r2SCAN-D4//ωB97X-D3(BJ) run on gas-phase dissociative ionization e⁻ + Nb(NtBu) → Nb⁺ + NtBu + 2 e⁻ (remark: not checked against measurements; an atom's spin-orbit lowering may be too small) finished: thermochemical reaction threshold ΔE(0 K) = 12.16 eV
r2SCAN-D4//ωB97X-D3(BJ) run on the gas-phase ion-pair formation e⁻ + SnH2(AsH3) → SnH(AsH3)⁺ + H⁻ + e⁻ (remark: not checked against measurements) finished: thermochemical reaction threshold ΔE(0 K) = 8.50 eV
B2GP-PLYP-D3(BJ)//ωB97X-D3(BJ) run on the gas-phase dissociative ionization e⁻ + MoCp(CO)2 → Mo(CO)2 + Cp⁺ + 2 e⁻ (remark: not checked against measurements; a ground state's spin is unsure) finished: thermochemical reaction threshold ΔE(0 K) = 12.80 eV
B2GP-PLYP-D3(BJ)//ωB97X-D3(BJ) run on reaction SiF₂(OSiH₃)(g) + e⁻ → SiF(OSiH₃)⁺(g) + F(g) + 2e⁻ (remark: not checked against measurements) finished: thermochemical reaction threshold ΔE(0 K) = 13.95 eV
r2SCAN-D4//ωB97X-D3(BJ) run on gas-phase ion-pair formation e⁻ + Rh(EtCp)(C2H4) → Rh(C2H4)⁺ + EtCp⁻ + e⁻ (remark: not checked against measurements) finished: thermochemical reaction threshold ΔE(0 K) = 8.89 eV
B2GP-PLYP-D3(BJ)//ωB97X-D3(BJ) run on gas-phase dissociative electron attachment e⁻ + n-C3F7I → CF3CFCF2I + F⁻, parent molecule: heptafluoro-1-iodopropane (remark: not checked against measurements) finished: thermochemical reaction threshold ΔE(0 K) = 1.43 eV
r2SCAN-D4//ωB97X-D3(BJ) run on gas-phase dissociative electron attachment e⁻ + Me2O → CH2OMe + H⁻, parent molecule: dimethyl ether (remark: not checked against measurements) finished: thermochemical reaction threshold ΔE(0 K) = 3.18 eV
ωB97M-V//ωB97X-D3(BJ) run on reaction HfCl₂(NH₃)(g) + e⁻ → HfCl(NH₃)⁺(g) + Cl(g) + 2e⁻ (remark: not checked against measurements; spin-contaminated) finished: thermochemical reaction threshold ΔE(0 K) = 10.76 eV
ωB97M-V//ωB97X-D3(BJ) run on O₂CH⁻ + Sn DEA channel of gaseous Sn(O₂CH) (remark: not checked against measurements; an atom's spin-orbit lowering may be too small) finished: thermochemical reaction threshold ΔE(0 K) = 0.65 eV
B2GP-PLYP-D3(BJ)//ωB97X-D3(BJ) run on gas-phase dissociative ionization e⁻ + BiMe3 → BiMe2 + CH3⁺ + 2 e⁻ (remark: not checked against measurements) finished: thermochemical reaction threshold ΔE(0 K) = 11.89 eV
PBE0-D3(BJ)//ωB97X-D3(BJ) run on gas-phase dissociative ionization e⁻ + MoO(acac)2 → Mo(acac)2 + O⁺ + 2 e⁻, acac: acetylacetonato (remark: not checked against measurements) finished: thermochemical reaction threshold ΔE(0 K) = 19.53 eV
B2GP-PLYP-D3(BJ)//ωB97X-D3(BJ) run on gas-phase dissociative ionization e⁻ + SiEt(OMe) → SiEt + OCH3⁺ (rearranged) + 2 e⁻ (remark: not checked against measurements) finished: thermochemical reaction threshold ΔE(0 K) = 11.85 eV
r2SCAN-D4//ωB97X-D3(BJ) run on gas-phase dissociative ionization e⁻ + InMe(hfac) → In(hfac) + CH3⁺ + 2 e⁻, hfac: hexafluoroacetylacetonato (remark: not checked against measurements) finished: thermochemical reaction threshold ΔE(0 K) = 10.81 eV
r2SCAN-D4//ωB97X-D3(BJ) run on CHF₂⁺ + CF₂ + 2e⁻ channel in electron ionization of gas-phase CHF₂CF₂, parent molecule: 1,1,2,2-tetrafluoroethyl radical (remark: not checked against measurements) finished: thermochemical reaction threshold ΔE(0 K) = 11.29 eV
ωB97M-V//ωB97X-D3(BJ) run on gas-phase dissociative ionization e⁻ + Nb(NtBu)Cl → NbCl + NtBu⁺ (rearranged) + 2 e⁻ (remark: not checked against measurements) finished: thermochemical reaction threshold ΔE(0 K) = 11.31 eV
r2SCAN-D4//ωB97X-D3(BJ) run on the gas-phase dissociative ionization e⁻ + B(NH2)3 → B(NH2)2 + NH2⁺ + 2 e⁻ (remark: not checked against measurements) finished: thermochemical reaction threshold ΔE(0 K) = 16.09 eV